Simulation summary

Q: What does BLYP give for double perovskite Cs2NaYBr6 (+1.6% biaxial strain in the (001) plane) (remark: doubtful)?
A: The harmonic mean of the directional hole effective masses is 1.579 m_e.

Q: What does DFT-r2SCAN give for brookite titania (+3.6% shear strain between [001] and [100])?
A: The CBM effective mass is 1.37 m_e.
Measurements on unstrained TiO2 (anatase, I41/amd) find an electron mass of 1 m_e (approximate).

Task: estimate the DFT-HSE06 result for Ba4Zn6TlInSn8 (I-42m).
Answer: formation energy per atom -0.4 eV/atom

Task: estimate the HSE06+D3 result for GaB3N2As2 (Pmm2).
Answer: calculated minimum direct energy gap 0.461 eV

Q: What does PBEsol+DMFT give for HfCrN (P4/nmm) (+1% uniaxial strain along [001])?
A: The largest long-lived d-shell local moment in the paramagnetic state is 0.349 μ_B, the highest instantaneous on-site magnetic moment of the d electrons is 2.018 μ_B and the ratio of the quasiparticle effective mass to the band mass is 1.392.

Q: What does DFT-r2SCAN give for Li5NBr2 (Immm) (+3% biaxial strain in the (001) plane)?
A: The total energy per atom referenced to zero strain is 6.645 meV atom⁻¹ and the average in-plane stress (tensile positive) is 2.180 GPa.

Q: What does DFT-r2SCAN give for Ba5AuZn4 (P4/mmm)?
A: The B0 is 25 GPa.

Q: What does DFT-PBEsol give for Ca8BiAsTe4Br2 (C222)?
A: The cell volume per atom is 30 Å^3/atom.